molybdenum sulfide Mo3S4 [Fmm2], treated as non-magnetic / DFT (r2SCAN) / calculated band gap: 0.00 eV; vs experiment: Mo3S4 (Mo6PbS8 type, R-3): band gap = 0 eV (a metal, no gap)
Ce3B2N4 [Immm] / DFT (r2SCAN) / net magnetic moment: 0.24 μB/atom
BeB2C2 [P63/mmc] / DFT (r2SCAN) / volume: 7.8 Å³/atom
manganese dioxide (MnO2) [Pbcn] / PBEsol+U (remark: with a line 88% as strong at 513 cm⁻¹) / strongest infrared line: 548 cm⁻¹